First-principles data

Y2Al3N5 (yttrium aluminum nitride) (R-3m), lattice parameters set to Y2Sc3N5 values; DFT (PBEsol); mean distance to the nearest neighbour 2.277 Å; mean distance from the Al site to its 6 nearest neighbours 2.246 Å
HfMo3N4 (hafnium molybdenum nitride) (P2/m); DFT (PBE); lowest optical phonon at the zone centre (negative if imaginary) -106.1 cm⁻¹